Calculated properties

HfMn3Co4 (space group Im-3m)
functional: r²SCAN
formation energy per atom: -0.22 eV per atom

O5PtSc2 (space group No. 15), spin polarisation off
functional: r²SCAN
formation energy per atom: -2.62 eV per atom

Hf2NiO6 (space group No. 19)
functional: r²SCAN+U
formation energy per atom: -2.76 eV per atom

K3LiGe4 (space group Pnma)
functional: r²SCAN
formation energy per atom: -0.33 eV per atom

AlO4Os (space group No. 113)
functional: r²SCAN
formation energy per atom: -2.02 eV per atom

Co3Si5 (space group No. 87)
functional: r²SCAN
formation energy per atom: -0.40 eV per atom

FePdZr2 (space group No. 225)
functional: r²SCAN
formation energy per atom: -0.28 eV per atom

Li2Mg3Mo6N12V (space group No. 162)
functional: r²SCAN
formation energy per atom: -1.00 eV per atom

Ti3SiO8 (space group P21/c)
functional: r²SCAN+U
formation energy per atom: -3.18 eV per atom

ScAsS (space group Pnma)
functional: r²SCAN
formation energy per atom: -1.52 eV per atom

As2CaSe4 (space group No. 92)
functional: r²SCAN
formation energy per atom: -0.68 eV per atom

AsF5MnSr3 (space group No. 129)
functional: r²SCAN+U
formation energy per atom: -3.42 eV per atom